LAK on r2SCAN geometries run on InGaZnO₄ (amorphous, low density, 4.75 g/cm³), O atom (bonded to 2 In and 2 Zn at 2.10 to 2.37 Å), defect-free quenched configuration #2 (remark: such values missed their lab check; a learned potential made the glass) finished: ¹⁷O NMR quadrupolar coupling parameter C_Q = -1.97 MHz